DFT results

Formula, Case, Functional, Remark, Result
oxygen vacancy in amorphous In–Ga–Zn–O (In:Ga:Zn = 1:4:1), "174-atom cell, configuration 8", HISS, a learned potential made the glass; not checked against measurements, "defect level +2/0 below EC (positive = below the CBM), with each charge state at its minimum-energy site 0.39 eV"
O-vacancy defect in low-density a-InGaZnO4 (5.24 g cm⁻³), "168-atom cell, configuration 3", r2SCAN meta-GGA, a learned potential made the glass; not checked against measurements; the RPA puts such levels lower in energy; corrected for the glass's own relaxation, "defect level +2/0 below EC (positive = below the CBM), with each charge state at its minimum-energy site -0.34 eV"
N on O's site in amorphous In-Ga-Zn oxide (In:Ga:Zn = 3:1:1), "at an O site originally bonded to Zn at 1.91 Å, In at 2.02 Å, In at 2.03 Å", r2SCAN meta-GGA, "a learned potential made the glass; not checked against measurements, and a related check on crystals missed; a single hole may be bound too weakly; one site in one model", (+1/0) thermodynamic transition level below the conduction band edge 0.35 eV; (0/-1) thermodynamic transition level below the conduction band edge 0.21 eV; (+1/0) thermodynamic transition level above the valence band edge 0.84 eV; (0/-1) thermodynamic transition level above the valence band edge 0.99 eV
O-site Cl dopant in amorphous InGaZnO (In/Ga/Zn = 2/3/1), "O site, d(Ga–O) = 1.85, 2.02 Å and d(In–O) = 2.09 Å in the defect-free cell", HSE06 (relaxed in HSE06), a learned potential made the glass; not checked against measurements; one site in one model, (+1/-1) thermodynamic transition level below the conduction band edge -1.17 eV
amorphous indium gallium zinc oxide (In:Ga:Zn = 2:1:1 in atomic ratio) with interstitial oxygen, "at a site where it rests at charge 0 as a peroxide ion, with O bonded to In at 2.19 Å, In at 2.19 Å, and O bonded to Zn at 1.94 Å, Zn at 2.04 Å", r2SCAN meta-GGA, "a learned potential made the glass; not checked against measurements, and a related check on crystals missed; the RPA puts such levels lower in energy; one site in one model", (0/-2) thermodynamic transition level below the conduction band edge 0.79 eV
fluorine substituting for oxygen in amorphous indium gallium oxide with In:Ga = 2:1, "first shell of the O site before the defect is introduced: Ga at 1.90 Å, In at 2.14, 2.20 and 2.43 Å", HSE06 hybrid DFT, a learned potential made the glass; not checked against measurements; one site in one model; includes a lasting rearrangement of the glass, (+1/-1) thermodynamic transition level below the conduction band edge -1.77 eV
interstitial O in non-crystalline Ga-Zn oxide of metal ratio Ga:Zn = 2:1, "peroxide site, bond lengths at q = 0: O(1)–Ga 1.90 Å, O(1)–Zn 2.15 and 2.31 Å, O(2)–Zn 2.01 and 2.04 Å", HISS, "a learned potential made the glass; not checked against measurements, and a related check on crystals missed; one site in one model", (0/-2) thermodynamic transition level below the conduction band edge 1.95 eV; (0/-2) thermodynamic transition level above the valence band edge 2.05 eV
F on O's site in amorphous In-Ga-Zn oxide (In:Ga:Zn = 1:1:2), "at an O site originally bonded to Ga at 1.82 Å, Zn at 1.96 Å, Zn at 1.97 Å", HISS, a learned potential made the glass; not checked against measurements; one site in one model, (+1/-1) thermodynamic transition level below the conduction band edge -0.78 eV